A Zn atom (neighbours O at 1.97, 2.02, 2.03, 2.22 and 2.35 Å; H at 1.88 Å; nearest metal Zn at 2.99 Å; 1.88 Å from the defect) at interstitial H (charge 0; as H on metal; nearest metals Zn at 1.8 Å, Zn at 1.9 Å, Zn at 2.9 Å, Zn at 2.9 Å and Ga at 3.2 Å) in amorphous 1:1:4 indium-gallium-zinc oxide was studied in LAK on r²SCAN geometries (remark: a learned potential made the glass; this form is never the stable one in HSE06), where its integrated s spin density within the atom's PAW sphere equals -0.009 electrons, its p-electron spin moment of the atom within its PAW sphere equals -0.005 electrons and its net spin of d character in the atom's projector augmented-wave sphere equals 0.049 electrons.

Within HSE06-D3(BJ)//r²SCAN+rVV10, bis(ethylbenzene)molybdenum adsorbed on a full inhibitor layer of butylphosphonic acid (bound by BuPO3H2 + OH* → PC4H10O3* + H2O; 3.4 per nm²), less one molecule per cell, on amorphous SiO2 with 4.1 OH per nm² (1.45 nm² cell) (remark: not checked against measurements; a better pose may have been missed; one patch of a glass that a learned potential made; the slab has a lower form) is found to have a molecular E_ads, negative for exothermic adsorption of -0.83 eV.